Compound	Space group	Functional	Result
SrLaMg2Ru	P4/mmm	r2SCAN meta-GGA	⟨V_Bader⟩(Sr) 26.3 Å3; ⟨V_Bader⟩(La) 29.1 Å3; ⟨V_Bader⟩(Mg) 17.8 Å3; ⟨V_Bader⟩(Ru) 56.3 Å3
CrCm2N4	Pnma	r2SCAN meta-GGA	⟨V_Bader⟩(Cr) 7.2 Å3; mean atomic basin volume of curium from Bader analysis 17.2 Å3; ⟨V_Bader⟩(N) 13.1 Å3
Sc2RuPt	P4/mmm	r2SCAN meta-GGA	⟨V_Bader⟩(Sc) 9.9 Å3; ⟨V_Bader⟩(Ru) 22.6 Å3; ⟨V_Bader⟩(Pt) 24.9 Å3
SrZr2Se4	Cmcm	r2SCAN+rVV10	⟨V_Bader⟩(Sr) 18.7 Å3; ⟨V_Bader⟩(Zr) 14.6 Å3; ⟨V_Bader⟩(Se) 30.9 Å3
Tl2NpO4	I4/mmm	r2SCAN+U	⟨V_Bader⟩(Tl) 29.7 Å3; ⟨V_Bader⟩(Np) 13.7 Å3; ⟨V_Bader⟩(O) 14.4 Å3
CeIrH4	C2/c	r2SCAN meta-GGA	⟨V_Bader⟩(Ce) 18.9 Å3; ⟨V_Bader⟩(Ir) 22.2 Å3; ⟨V_Bader⟩(H) 5.9 Å3
C15H11N3O4S	P21	r2SCAN+rVV10	⟨V_Bader⟩(C) 10.5 Å3; ⟨V_Bader⟩(H) 5.9 Å3; ⟨V_Bader⟩(O) 17.1 Å3; ⟨V_Bader⟩(N) 11.8 Å3; ⟨V_Bader⟩(S) 5.5 Å3
LaAl3Br12	P3121	r2SCAN+rVV10	⟨V_Bader⟩(La) 21.1 Å3; ⟨V_Bader⟩(Al) 5.3 Å3; ⟨V_Bader⟩(Br) 41.3 Å3
YAu2InGa	P4/nmm	r2SCAN meta-GGA	⟨V_Bader⟩(Y) 17.2 Å3; ⟨V_Bader⟩(Au) 26.1 Å3; ⟨V_Bader⟩(In) 20.7 Å3; ⟨V_Bader⟩(Ga) 15.2 Å3
C14H13BClF2N3O	P-1	r2SCAN+rVV10	⟨V_Bader⟩(C) 9.4 Å3; ⟨V_Bader⟩(H) 6.1 Å3; ⟨V_Bader⟩(B) 1.1 Å3; ⟨V_Bader⟩(O) 15.0 Å3; ⟨V_Bader⟩(N) 13.0 Å3; ⟨V_Bader⟩(Cl) 28.4 Å3
VIrPd2	Ama2	r2SCAN meta-GGA	⟨V_Bader⟩(V) 9.3 Å3; ⟨V_Bader⟩(Ir) 17.1 Å3; ⟨V_Bader⟩(Pd) 15.1 Å3
Fr2RbZnF6	Fm-3m	r2SCAN meta-GGA	⟨V_Bader⟩(Fr) 38.0 Å3; ⟨V_Bader⟩(Rb) 23.1 Å3; ⟨V_Bader⟩(Zn) 7.4 Å3; ⟨V_Bader⟩(F) 15.3 Å3
Bi4SnS7	Cm	r2SCAN+rVV10	⟨V_Bader⟩(Bi) 22.3 Å3; ⟨V_Bader⟩(Sn) 21.0 Å3; ⟨V_Bader⟩(S) 27.5 Å3
Y2Si3O3N4 melilite	-	r2SCAN meta-GGA	⟨V_Bader⟩(Y) 12.9 Å3; ⟨V_Bader⟩(Si) 3.0 Å3; ⟨V_Bader⟩(O) 13.6 Å3; ⟨V_Bader⟩(N) 16.4 Å3
Na6VO5Br	F-43m	r2SCAN meta-GGA	⟨V_Bader⟩(Na) 9.6 Å3; ⟨V_Bader⟩(V) 7.6 Å3; ⟨V_Bader⟩(O) 20.9 Å3; ⟨V_Bader⟩(Br) 48.3 Å3
Ca2PtCu3Ge4	P-4m2	r2SCAN meta-GGA	⟨V_Bader⟩(Ca) 13.6 Å3; ⟨V_Bader⟩(Pt) 23.5 Å3; ⟨V_Bader⟩(Cu) 15.6 Å3; ⟨V_Bader⟩(Ge) 19.8 Å3
Cu2MnTi3S8	R-3m	r2SCAN meta-GGA	⟨V_Bader⟩(Cu) 13.4 Å3; ⟨V_Bader⟩(Mn) 10.3 Å3; ⟨V_Bader⟩(Ti) 9.0 Å3; ⟨V_Bader⟩(S) 23.3 Å3
Ca3IrCu	Pmmn	r2SCAN meta-GGA	⟨V_Bader⟩(Ca) 16.2 Å3; ⟨V_Bader⟩(Ir) 40.7 Å3; ⟨V_Bader⟩(Cu) 35.7 Å3
Sr2Pt4Sn3As	P-4m2	r2SCAN meta-GGA	⟨V_Bader⟩(Sr) 19.0 Å3; ⟨V_Bader⟩(Pt) 26.3 Å3; ⟨V_Bader⟩(Sn) 20.7 Å3; ⟨V_Bader⟩(As) 20.7 Å3
BaPd2In2	I4/mmm	r2SCAN meta-GGA	⟨V_Bader⟩(Ba) 27.7 Å3; ⟨V_Bader⟩(Pd) 25.1 Å3; ⟨V_Bader⟩(In) 24.6 Å3
VRhPt	C2/m	r2SCAN meta-GGA	⟨V_Bader⟩(V) 9.0 Å3; ⟨V_Bader⟩(Rh) 15.0 Å3; ⟨V_Bader⟩(Pt) 18.3 Å3
La6GeAs2Se3	C2/m	r2SCAN+rVV10	⟨V_Bader⟩(La) 23.4 Å3; ⟨V_Bader⟩(Ge) 35.8 Å3; ⟨V_Bader⟩(As) 35.0 Å3; ⟨V_Bader⟩(Se) 34.3 Å3
C26H18Br4CuN4O2	P-1	r2SCAN+rVV10	⟨V_Bader⟩(N) 13.9 Å3; ⟨V_Bader⟩(H) 5.9 Å3; ⟨V_Bader⟩(Cu) 12.1 Å3; ⟨V_Bader⟩(C) 9.7 Å3; ⟨V_Bader⟩(O) 13.9 Å3; ⟨V_Bader⟩(Br) 38.9 Å3
Cs3RbCr2O8	P-3m1	r2SCAN meta-GGA	⟨V_Bader⟩(Cs) 35.9 Å3; ⟨V_Bader⟩(Rb) 24.1 Å3; ⟨V_Bader⟩(Cr) 7.2 Å3; ⟨V_Bader⟩(O) 18.6 Å3
KIrCl4	C2/c	r2SCAN+rVV10	⟨V_Bader⟩(K) 21.7 Å3; ⟨V_Bader⟩(Ir) 14.9 Å3; ⟨V_Bader⟩(Cl) 28.3 Å3
Y2CuAu	Amm2	r2SCAN meta-GGA	⟨V_Bader⟩(Y) 17.0 Å3; ⟨V_Bader⟩(Cu) 25.4 Å3; ⟨V_Bader⟩(Au) 31.8 Å3
C6H9NO6	Cc	r2SCAN+rVV10	⟨V_Bader⟩(C) 6.2 Å3; ⟨V_Bader⟩(H) 4.1 Å3; ⟨V_Bader⟩(O) 16.4 Å3; ⟨V_Bader⟩(N) 8.1 Å3
BiCu3O2(SeO3)2Cl	Pmmn	r2SCAN+U+rVV10	⟨V_Bader⟩(Bi) 17.3 Å3; ⟨V_Bader⟩(Cu) 10.6 Å3; ⟨V_Bader⟩(Se) 16.3 Å3; ⟨V_Bader⟩(Cl) 31.9 Å3; ⟨V_Bader⟩(O) 13.1 Å3
Sr2AuIn3	Fmmm	r2SCAN meta-GGA	⟨V_Bader⟩(Sr) 20.3 Å3; ⟨V_Bader⟩(Au) 34.0 Å3; ⟨V_Bader⟩(In) 32.4 Å3
Pd7Ag	Fm-3m	r2SCAN meta-GGA	⟨V_Bader⟩(Pd) 15.3 Å3; ⟨V_Bader⟩(Ag) 14.6 Å3
LiYbAlCl6	P-31c	r2SCAN meta-GGA	⟨V_Bader⟩(Li) 3.5 Å3; ⟨V_Bader⟩(Yb) 16.8 Å3; ⟨V_Bader⟩(Al) 4.3 Å3; ⟨V_Bader⟩(Cl) 29.4 Å3
ZrNb2Ge2	P4/mbm	r2SCAN meta-GGA	⟨V_Bader⟩(Zr) 15.4 Å3; ⟨V_Bader⟩(Nb) 17.0 Å3; ⟨V_Bader⟩(Ge) 19.1 Å3